Simulation summary

monoclinic SrAl2O4 was studied in r²SCAN, where its Frohlich mass (hole) equals 4.5 m_e and its Frohlich mass (electron) equals 0.43 m_e.
Within r²SCAN, ordered ZnTe0.125Se0.875 (No. 216) is found to have a Frohlich mass (hole) of 0.60 m_e and a Frohlich mass (electron) of 0.13 m_e.
CsSm2CuSe4 (Cmcm) was studied in r²SCAN, where its Frohlich mass (hole) equals 0.71 m_e and its Frohlich mass (electron) equals 0.68 m_e.
Within r²SCAN, Ba5SrO6 (No. 12) is found to have a Frohlich mass (hole) of 1.7 m_e and a Frohlich mass (electron) of 0.54 m_e.
Within r²SCAN, TiO2-II (No. 60) is found to have a Frohlich mass (hole) of 2.2 m_e and a Frohlich mass (electron) of 2.4 m_e.
chalcopyrite ZnSiP2 (I-42d) was studied in r²SCAN, where its Frohlich mass (hole) equals 0.41 m_e and its Frohlich mass (electron) equals 0.39 m_e.
stannite CuZn2InS4 (I-42m) was studied in r²SCAN, where its Frohlich mass (hole) equals 0.91 m_e and its Frohlich mass (electron) equals 0.17 m_e.
Bi2Al4O9 (No. 55) was studied in r²SCAN, where its Frohlich mass (hole) equals 2.3 m_e and its Frohlich mass (electron) equals 0.61 m_e.
CdIn2Se4 (I-42m) was studied in r²SCAN, where its Frohlich mass (hole) equals 0.62 m_e and its Frohlich mass (electron) equals 0.14 m_e.
trirutile MgTa2O6 was studied in r²SCAN, where its Frohlich mass (hole) equals 1.9 m_e and its Frohlich mass (electron) equals 1.9 m_e.
Within r²SCAN, MgCd3Te4 (I-42m) is found to have a Frohlich mass (hole) of 0.66 m_e and a Frohlich mass (electron) of 0.13 m_e.
Within r²SCAN, ordered Hf0.25Zr0.75O2 (No. 121) is found to have a Frohlich mass (hole) of 2.1 m_e and a Frohlich mass (electron) of 0.96 m_e.
double perovskite Ba2YSbO6 (No. 225) was studied in r²SCAN, where its Frohlich mass (hole) equals 1.9 m_e and its Frohlich mass (electron) equals 0.44 m_e.
ZrS3 (No. 11) was studied in r²SCAN, where its Frohlich mass (hole) equals 0.95 m_e and its Frohlich mass (electron) equals 1.0 m_e.
Mg2Si2As3P (No. 5) was studied in r²SCAN, where its Frohlich mass (hole) equals 0.36 m_e and its Frohlich mass (electron) equals 0.35 m_e.
Within r²SCAN, Al2GeSe (No. 122) is found to have a Frohlich mass (hole) of 0.67 m_e and a Frohlich mass (electron) of 0.45 m_e.
GaAlN2 (Pmc21) was studied in r²SCAN, where its Frohlich mass (hole) equals 2.1 m_e and its Frohlich mass (electron) equals 0.26 m_e.
AgCu3In4Te8 (P1) was studied in r²SCAN, where its Frohlich mass (hole) equals 0.44 m_e and its Frohlich mass (electron) equals 0.054 m_e.
ordered AlSb0.5As0.5 (No. 115) was studied in r²SCAN, where its Frohlich mass (hole) equals 0.40 m_e and its Frohlich mass (electron) equals 0.20 m_e.
Within r²SCAN, chalcopyrite MgSnAs2 is found to have a Frohlich mass (hole) of 0.35 m_e and a Frohlich mass (electron) of 0.094 m_e.
Within r²SCAN, CaMg2As2 (No. 164) is found to have a Frohlich mass (hole) of 0.43 m_e and a Frohlich mass (electron) of 0.56 m_e.
LiNbO2 (No. 160) was studied in r²SCAN, where its Frohlich mass (hole) equals 0.72 m_e and its Frohlich mass (electron) equals 2.8 m_e.
Cu2CdGeTeS3 (No. 8) was studied in r²SCAN, where its Frohlich mass (hole) equals 0.71 m_e and its Frohlich mass (electron) equals 0.11 m_e.
Within r²SCAN, ordered Mg0.75Zn0.25O (No. 123) is found to have a Frohlich mass (hole) of 1.3 m_e and a Frohlich mass (electron) of 0.35 m_e.